Computed values

## aqueous conversion of [Hf(C6H4NO2)(OH)5]²⁻ (pentagonal bipyramidal, singlet, ligand bound by 1 carboxyl O and 1 ring N) to [Hf(C6H4NO2)(OH)5]²⁻ (octahedral, singlet, ligand bound by 1 carboxyl O), ligand, in any protonation state: picolinate
ωB97M-V/SMD//B3LYP-D4 with 12 explicit outer waters and a learned potential's vibrations results
remark: not checked against measurements; unsure by about 10 kJ/mol
ΔG°(25 °C): 12.0 kJ/mol

## aqueous conversion of [Hf(HPO4)(H2PO4)(OH)3(H2O)]²⁻ (octahedral, singlet, ligand bound by 2 phosphoryl O, protonated at phosphoryl O ×3) to [Hf(H2PO4)2(OH)4]²⁻ (octahedral, singlet, ligand bound by 2 phosphoryl O, protonated at phosphoryl O ×4), balanced by liquid water; ligand, in any protonation state: phosphate
ωB97M-V/SMD//B3LYP-D4 with 12 explicit outer waters and a learned potential's vibrations results
remark: not checked against measurements; unsure by about 10 kJ/mol
ΔG°(25 °C): 40.0 kJ/mol

## aqueous conversion of [WF(OH)5]²⁻ (octahedral, triplet) to [WO2F(OH)]²⁻ (square planar, singlet), balanced by liquid water
r²SCAN-D4/SMD//B3LYP-D4 with no outer waters results
remark: not checked against measurements
ΔG°(25 °C): -0.1 kJ/mol

## the aqueous conversion of [Cu(C2H2N3)(C2H3N3)(H2O)3]⁺ (square pyramidal, doublet, ligand bound by 2 ring N, protonated at ring N) to [Cu(C2H3N3)2(OH)(H2O)]⁺ (square planar, doublet, ligand bound by 2 ring N, protonated at ring N ×2), balanced by liquid water; ligand, in any protonation state: 1,2,4-triazole
LC-ωPBE-D3(BJ)/SMD//B3LYP-D4 with no outer waters results
remark: not checked against measurements
ΔG°(25 °C): 15.6 kJ/mol